DFT results

Within G0W0 from r2SCAN (with r2SCAN's spin-orbit coupling added), VTl₃Se₄ [I4̄3m] is found to have a theoretical smallest direct gap from G0W0 with spin-orbit coupling of 2.46 eV and a theoretical G₀W₀+SOC gap difference E_g(direct) − E_g(fundamental) of 0.08 eV.
Ag2HgI2 [C2/m] was studied in G0W0 from r2SCAN (with r2SCAN's spin-orbit coupling added), where its theoretical smallest direct gap from G0W0 with spin-orbit coupling equals 1.81 eV and its theoretical G₀W₀+SOC gap difference E_g(direct) − E_g(fundamental) equals 0.12 eV.
Al₅As₃Se₃ [Pmm2] was studied in G0W0 from r2SCAN (with r2SCAN's spin-orbit coupling added), where its theoretical smallest direct gap from G0W0 with spin-orbit coupling equals 2.65 eV and its theoretical G₀W₀+SOC gap difference E_g(direct) − E_g(fundamental) equals 0.00 eV.
AlN was studied in G0W0 from r2SCAN, where its theoretical smallest direct gap from G0W0 with spin-orbit coupling equals 6.37 eV and its theoretical G₀W₀+SOC gap difference E_g(direct) − E_g(fundamental) equals 0.00 eV.